Simulation summary

1. Ti4VAu3 (space group P4/mmm): DFT-r2SCAN hyperbolic window width 0.00 eV, average interband ε₂ between 800 and 2500 nm 41
2. V3W3Si2 (space group R32): DFT-r2SCAN density of states at the Fermi level with spin-orbit coupling 0.38 per eV per atom, atomization energy per atom with SOC 6.14 eV/atom
3. TiTaMo (space group P3m1): DFT-r2SCAN unscreened plasma energy of the conduction electrons 4.89 eV, minimum principal-axis bare plasma energy ħω_p,min 4.39 eV, lowest plasmon energy 10.16 eV, localised surface plasmon Q factor (−ε1/ε2) for 633 nm light 0.14, solar absorptance of an opaque sample 37 %, daylight transmittance of a 10 nm film 22 %
4. Ta2Mn3Al (space group P63/mmc): DFT-r2SCAN number of electrons in occupied 5d states per Ta atom 4.1, EF-referenced center of mass of the occupied Ta 5d partial DOS -2.17 eV, number of electrons in occupied 3d states per Mn atom 5.7, EF-referenced center of mass of the occupied Mn 3d partial DOS -2.65 eV, number of electrons in occupied 3p states per Al atom 2.6, EF-referenced center of mass of the occupied Al 3p partial DOS -3.38 eV